DFT results

Q: What does HSE06 give for near-interface C interstitial in nitrided SiO₂/4H-SiC on the polar faces (5.6 Å into the amorphous SiO2 from interface 1, the Si face, (0001), of 4H-SiC against nitrided SiO2, bonded to 1 O + 1 Si at charge +2, bonded to 1 O + 2 Si at charge -1) (remark: one site in one model)?
A: The net spin magnetic moment in charge state -1 is 1 μ_B, the minimum bond length at the C atom (C–O bond), charge state -1 is 1.350 Å, the intrinsic atomic orbital (IAO) partial charge of C in charge state -1 is -0.53 e and the largest atomic Hirshfeld spin population, on C, charge state -1 is 0.50 μ_B.